wurtzite SiC, neutral C-site vacancy (VC), 48-atom cell, Si-rich by SevenNet-l3i5 (machine-learned potential) => formation energy E_f 2.33 eV
SiGe3H, isolated sheet, with F for the outermost H by HSE06 hybrid DFT => computed energy band gap 0.93 eV